Computed values

| Compound | Space group | Case | Theory | Remark | Result |
|---|---|---|---|---|---|
| MoFe7 | P-6m2 | - | DFT (PBEsol) | doubtful | magnetic moment 0.11 μB/atom |
| C-type Lu2Si2O7 | - | under 4.5 GPa | DFT (r2SCAN) | - | CBM effective mass 0.49 m₀ |
| C10H5F5Fe | P21/m | at 1 GPa | HSE06+D3 | - | calculated min. direct gap 4.832 eV |
| ZrPtS4 | C2/m | - | TASK | doubtful | hole effective mass mh* harmonically averaged over directions 1.054 m₀ |